First-principles data

r²SCAN+rVV10 gives Ba2GaTeSe5 [Cmc2_1] a Bader partial charge averaged over Ba sites of 1.46 e, a Bader partial charge averaged over Ga sites of 1.01 e, a Bader partial charge averaged over Te sites of 0.66 e and a Bader partial charge averaged over Se sites of -0.92 e.
r²SCAN gives Zr2TiAuN [P4/mmm] a Bader partial charge averaged over Zr sites of 1.61 e, a Bader partial charge averaged over Ti sites of 1.24 e, a Bader partial charge averaged over Au sites of -2.39 e and a Bader partial charge averaged over N sites of -2.06 e.
r²SCAN gives LaTi4N6 [Cmcm] a Bader partial charge averaged over La sites of 1.84 e, a Bader partial charge averaged over Ti sites of 2.00 e and a Bader partial charge averaged over N sites of -1.64 e.
r²SCAN gives TiTa3Nb4 [P4/mmm] a Bader partial charge averaged over Ti sites of 0.95 e, a Bader partial charge averaged over Ta sites of -0.25 e and a Bader partial charge averaged over Nb sites of -0.05 e.